DFT results

With GGA-PBEsol, we obtain for monoclinic NbV₂TiO₈ (#6) (-3% uniaxial strain along [001]) a magnetic moment per atom of 0.2 μ_B/atom.

Calculations on tetragonal TiCa₂GeN₄ (#82) with GGA-PBE yield a calculated Eg (direct) of 2.987 eV.